Crystal	Symmetry	Case	Functional	Surface energy per unit area [J/m2]
ZnSc8Hf6N15	R-3m, rhombohedral	(0001)-oriented surface	r²SCAN	0.80
LaCuO3	C2/c, monoclinic	(11-1)-oriented surface	r²SCAN+U	0.78
MgTe	F-43m, cubic	(110)-oriented surface	r²SCAN	0.38
CsKIn2Sb8	Pmn21, orthorhombic	(110)-oriented surface	r²SCAN+rVV10	0.53
PbGeTe2	R3m, rhombohedral	(21-34)-oriented surface	r²SCAN	0.26
ReB2-type RuB2	-	(20-21)-oriented surface	r²SCAN+rVV10	2.79
RbPrZnS3	Cmcm, orthorhombic	(011)-oriented surface	r²SCAN+rVV10	0.56
PdTe	R3m	(11-20) surface	r²SCAN	0.44
Ca5Sm2Rh	P21/m, monoclinic	(102)-oriented surface	GGA-PBEsol	0.54
PdF2-type MgF2	-	(311)-oriented surface	r²SCAN	0.86
OF2	Aea2, orthorhombic	(031)-oriented surface	r²SCAN+rVV10	0.09
W2Si3O12	P321, trigonal	(10-10)-oriented surface	r²SCAN	1.26